Ag4 Al1 (space group P2₁3, no. 198) by r2SCAN -> states at the Fermi level per eV per atom of its element (Ag 4d) 0.041, states at the Fermi level per eV per atom of its element (Al 3p) 0.49
Au8 Mg2 Mn1 (space group C2/m, no. 12) by r2SCAN -> states at the Fermi level per eV per atom of its element (Mn 3d) 0.24, states at the Fermi level per eV per atom of its element (Au 5d) 0.060
Rh2 Zn3 (space group P4/m, no. 83) by r2SCAN -> states at the Fermi level per eV per atom of its element (Rh 4d) 0.32, states at the Fermi level per eV per atom of its element (Zn 3d) 0.009
As1 Ba1 Ir2 P1 (space group I4mm, no. 107) by r2SCAN -> states at the Fermi level per eV per atom of its element (Ba 5d) 0.71, states at the Fermi level per eV per atom of its element (Ir 5d) 0.40, states at the Fermi level per eV per atom of its element (As 4s) 0.045, states at the Fermi level per eV per atom of its element (As 4p) 0.38, states at the Fermi level per eV per atom of its element (P 3p) 0.28